Simulation summary

| Crystal | Symmetry | Case | Theory | Remark | Result |
|---|---|---|---|---|---|
| ZnEt2 adsorbed on bare amorphous HfO2 | - | coverage 0.84 per nm², intact | r2SCAN+rVV10 | one small patch, and a learned potential made the glass; at best metastable, as a reacted form is lower in r2SCAN+rVV10 | adsorbate net charge from Bader analysis 0.08 e; vacuum energy level shift on adsorption -0.08 eV |
| wurtzite zinc oxide | P63mc, hexagonal | Ru_Zn center, net spin 5 μB at charge +1 and 4 μB at charge 0 | DD-r2SCAN | - | total mass-weighted distortion ΔQ (+1/0) 1.60 amu^½ Å; largest shift in atomic position between the relaxed +1 and 0 charge states 0.13 Å |
| breakup of surface-bound CH3OH into adsorbed CH3 and OH fragments on the (111) face of iridium already carrying 2.9 PF3 per square nanometer | - | 1.03 nm² cell | harmonic transition-state theory on RPBE//rev-vdW-DF2 | - | log10 of the rate constant of the forward reaction in s⁻¹ at 200 °C -8.5; log10 of the rate constant of the forward reaction in s⁻¹ at 300 °C -4.6; log10 of the rate constant of the forward reaction in s⁻¹ at 400 °C -1.9; log10 of the reverse rate constant in s⁻¹ at 300 °C, per site at unit coverages -4.2; decadic logarithm of the reactive sticking coefficient at 300 °C in the absence of blocking by the layer -21.4 |
| cubic zinc selenide | - | H_i center, net spin 0 μB at charge +1 and 1 μB at charge 0 | HISS | one charge is never the lowest (negative U) | total mass-weighted distortion ΔQ (+1/0) 8.19 amu^½ Å; largest shift in atomic position between the relaxed +1 and 0 charge states 2.38 Å |
| a-In–Ga–Zn–O with cation ratio In:Ga:Zn = 3:1:1 | - | H atom (neighbours Zn at 1.67 Å (which has 3 O), Zn at 2.00 Å (4 O); nearest O at 2.68 and 2.69 Å) at an O vacancy holding one H (charge 0; as H on metal; the missing O was bonded to 1 In and 3 Zn; nearest metals Zn at 2.0 Å, Zn at 2.0 Å, In at 2.2 Å, Zn at 2.8 Å and In at 3.0 Å) | LAK on r2SCAN geometries | not checked against measurements; a learned potential made the glass; it may ionize in a larger cell; this form is never the stable one in HSE06 | isotropic ¹H HFCC 87.8 MHz; weakest principal hyperfine coupling to the hydrogen-1 nucleus 85.5 MHz; second-strongest principal hyperfine coupling to the hydrogen-1 nucleus 86.3 MHz; ¹H hyperfine interaction along the principal axis of strongest coupling 91.6 MHz |
| YAG garnet | - | Pd_Y center | r2SCAN with HSE06 band edges | - | zero-phonon line energy E_ZPL for capture of an electron by the defect with charge 0 3.60 eV; dFC (electron capture, initial charge state 0) 1.17 eV; ⟨ħω⟩ (e⁻ capture, initial q = 0) 68 meV; Huang–Rhys factor S (lower bound, electron capture, q = 0) 17.1; classical ΔEb for nonradiative electron capture at charge 0 1.26 eV; luminescence band width at 300 K for capture of an electron by the defect with charge 0 0.72 eV |
| the gas-phase oxidative addition IrCl3 + CH3OH → IrH(CH3O)Cl3 | - | - | transition-state theory with Eckart tunneling on PBE0-D3(BJ)//ωB97X-D3(BJ) | the same calculation in ωB97M-V missed its lab check on rates; may be far slower at low pressure; the pair may be trapped as a complex; strong spin-orbit coupling is left out | decadic logarithm of the reaction rate constant in cm³ per molecule per second at 100 °C in the high-pressure limit -20.1; decadic logarithm of the reaction rate constant in cm³ per molecule per second at 200 °C in the high-pressure limit -18.9; decadic logarithm of the reaction rate constant in cm³ per molecule per second at 300 °C in the high-pressure limit -18.1; decadic logarithm of the reaction rate constant in cm³ per molecule per second at 400 °C in the high-pressure limit -17.5 |
| antipolar orthorhombic (Pbca) ZrO2 with S on 6.25% of the anion sites | - | stress-free, Zr32O60S4 cell | HSE06 on r2SCAN+rVV10 geometries | not checked against measurements | E − E_Pca2_1 -25.4 meV per formula unit |
| a-Ta2O5 with OH coverage of 4.7 nm⁻² | - | C atom (in C6H17HfN2O; bonded to 3 H and C; one of 2 alike) of the adsorbed product of the step O-Hf(NEtMe)3* + H2O → O-Hf(NEtMe)2(OH)* + HNEtMe (earlier: Hf(NEtMe)4 binds at O-H and loses NEtMe as HNEtMe), coverage 0.79 per nm² | PBEsol ΔSCF on r2SCAN+rVV10 geometries | not checked against measurements; one small patch, and a learned potential made the glass; the surface is metastable, as it has a lower form; the product may have lower forms | C 1s core-level shift (CLS) relative to the C atom with 3 H and one C as nearest neighbors in the free Hf(NEtMe)4 molecule -0.77 eV |
| (100) surface of β-ZrF4 with one ZrF4 unit added | - | ligand transfer F* + Si(CH3)3(NMe2) → NMe2* + SiF(CH3)3, which hands NMe2 to the added Zr atom (originally bonded to 6 F), 1.54 nm² cell | ωB97M-V//r2SCAN+rVV10 | r2SCAN+rVV10 missed its lab check on barriers; a lower path may exist | activation barrier relative to the adsorbed state 1.22 eV; saddle-point energy relative to the separated reactants -0.22 eV; backward barrier from the adsorbed product state 0.88 eV; overall activation energy with desorption included, taken as the largest climb from any state to a later one 1.36 eV |
| 4H-silicon carbide | - | C_i-C_i complex, net spin 1 μB at charge +1 and 0 μB at charge 0 | r2SCAN meta-GGA | - | total mass-weighted distortion ΔQ (+1/0) 0.71 amu^½ Å; largest shift in atomic position between the relaxed +1 and 0 charge states 0.08 Å |
| amorphous In-Zn oxide (In:Zn = 1:3) | - | In atom (bonded to 6 O at 2.10 to 2.51 Å), defect-free, quenched sample 6 | LAK on r2SCAN geometries | such values missed their lab check, which had only other elements; a learned potential made the glass | ¹¹⁵In C_Q 230 MHz |
| Ga_Ni in NiSi(010) (Ni/Si-terminated, site depth 5.0 Å) | - | axes b < a < c | rev-vdW-DF2 | this method missed its lab check on pure metals | reaction energy for substituting Ga for Ni, consuming GaH3(g) and releasing 3/2 H2(g) and ferromagnetic Ni(s) 0.95 eV |
| bare InP(110) | - | band of the antisymmetric C-H stretch of CH3 bonded to N (the higher in wavenumber of 2 such; 2 modes per cell) at the reacting site after the step SiMe3(NMe2) → SiMe3* + NMe2*, 1.5 nm² cell | r2SCAN+rVV10 | the product may have lower forms | mean length of the bonds involved in the stretch 1.096 Å; Cartesian spring constant between the bonded atoms along the internuclear axis 28.6 eV/Å² |
| isolated Au adatom at a close-packed step of the Au(100) surface | - | - | transition-state theory on RPBE with r2SCAN+rVV10's prefactor | the same calculation in r2SCAN+rVV10 missed its lab check on barriers | per-path rate constant for adatom hopping on the terrace at 25 °C 20000 s⁻¹; per-path rate constant for adatom hopping on the terrace at 100 °C 820000 s⁻¹; per-path rate constant for adatom hopping on the terrace at 250 °C 5.7e+07 s⁻¹; per-path rate constant for adatom hopping on the terrace at 400 °C 6e+08 s⁻¹ |
| trinickel silicide | Pm-3m, cubic | solute Rh atoms, rich limits set by the pure elements or spontaneous vacancies, ignoring other compounds | r2SCAN meta-GGA | not checked against measurements | equilibrium interstitial diffusion activation energy Q in the Ni-rich limit, measured from its lowest-energy site 4.91 eV; equilibrium interstitial diffusion activation energy Q in the Si-rich limit, measured from its lowest-energy site 5.49 eV |
| Ru(0001) (clean) | - | band of the Zn-C stretch of CH2 bonded to C and Zn (one mode per cell) at the reacting site before the step ZnEt* → Zn* + Et* (earlier: ZnEt2 dissociates at its bond to Et), 1.0 nm² cell | DFT (PBEsol) | - | mean length of the bonds involved in the stretch 1.957 Å |
| 2×2 In adatom structure of clean InN(000-1) | - | reaction HCl(g) → Cl* + H* (dissociative adsorption; Cl goes to the In adatom and H to the N rest atom) at an adatom and the nearest rest atom (bare In and bare N), 1.30 nm² cell | r2SCAN+rVV10 | - | ΔZPE of reaction (separated reactants → product) 0.16 eV |
| a-Ga2O3 | - | O atom (bonded to 3 Ga; 2.46 Å from the defect) at interstitial H (charge -1; as H on metal; nearest metals Ga at 1.6 Å, Ga at 1.9 Å, Ga at 2.9 Å, Ga at 3.0 Å and Ga at 3.4 Å) | LAK on r2SCAN geometries | such values missed their lab check; a learned potential made the glass; usually not the lowest form at this charge; includes a lasting rearrangement of the glass | ¹⁷O quadrupolar coupling constant C_Q 5.21 MHz |
| interstitial C near the interface of SiO2 on the polar faces of 4H-SiC (model 3) | - | 0.9 Å into the amorphous SiO2 from interface 1, the Si face, (0001), of 4H-SiC against SiO2, bonded to 1 C + 1 H at charge +2, bonded to 1 C + 1 H + 1 Si at charge -2 | HSE06 hybrid DFT | one site in one model; the defect moves or rebonds away from this site; this method missed its lab check; includes rebonding | vertical (+1 → 0) level relative to the valence band maximum of 4H-SiC 2.39 eV; E(q = 0, geometry of q = +1) − E(q = 0, relaxed geometry) 1.40 eV; mass-weighted distortion ΔQ (+1/0) 3.4 amu^½ Å |
| reaction Zr(CH3O)* → Zr* + CH3O* on Si-terminated ZrSi2(021) (axes c < a < b) | - | - | harmonic transition-state theory on r2SCAN+rVV10//rev-vdW-DF2 | the same calculation in rev-vdW-DF2 missed its lab check on barriers; a much lower path may exist | log10 of the rate constant of the forward reaction in s⁻¹ at 200 °C -7.0; log10 of the rate constant of the forward reaction in s⁻¹ at 300 °C -3.8; log10 of the rate constant of the forward reaction in s⁻¹ at 400 °C -1.5; log10 of the reverse rate constant in s⁻¹ at 300 °C, per site at unit coverages 0.9 |
| Pt | Fm-3m | A step (close-packed, with a square microfacet) on the (111) surface, unreconstructed, one layer high | DFT (PBEsol) | not checked against measurements; not resolved from the numerical error | step-step interaction coefficient A (energy per unit length A/w², terrace width w) 594 meV Å |
| MoI4* → MoI3* + I* on H-precovered, Si-terminated tetragonal MoSi2(112) (7.3 H/nm²) | - | 1.24 nm² cell | rev-vdW-DF2 | the surface itself rearranges; the layer rearranges into a higher form than its reference, and a lower one may exist | TS Mo···I distance (bond cleavage) 3.64 Å; magnitude of the imaginary vibrational wavenumber at the saddle point, slab kept rigid 40 cm-1; q_ads(TS), net Bader charge -0.87 e; zero-point energy correction to the forward activation energy -0.01 eV |
| aqueous-phase rupture of the Ge–O linkage in Ge(OH)F2-OSiH3, a cluster mimicking the oxide on SiGe, by the OH⁻ anion | - | 3 further explicit waters, etchant at 1 mol/L, associative path | ωB97M-V/SMD//B3LYP-D4 | this method missed its lab check | ΔE(IM3, adduct) relative to separated reactants -161.3 kJ mol⁻¹; ΔE_elec(TS4), 2 H transfers, referenced to separated reactants -123.7 kJ mol⁻¹; electronic energy of the fourth intermediate (an adduct) with respect to the isolated reactants -143.6 kJ mol⁻¹; electronic energy of the 5th TS (Ge-O bond breaks) minus the sum of the electronic energies of the isolated reactants -138.2 kJ mol⁻¹; electronic energy of the product complex relative to the isolated reactants -169.1 kJ mol⁻¹ |